Calculated properties

r2SCAN run on Sc5HfZr2 in Pbam finished: interband ε2 (0.5 eV) = 102, interband ε2 (0.75 eV) = 54, interband ε2 (1 eV) = 36, interband ε2 (1.25 eV) = 30, interband ε2 (1.5 eV) = 22, interband ε2 (2 eV) = 15
r2SCAN run on hexagonal Y₃Mg₃NiPt₂ in P6̄2m finished: elastic constant (C11) = 112 GPa, elastic constant (C12) = 67.4 GPa, elastic constant (C13) = 73.6 GPa, elastic constant (C33) = 110 GPa, elastic constant (C44) = 29.7 GPa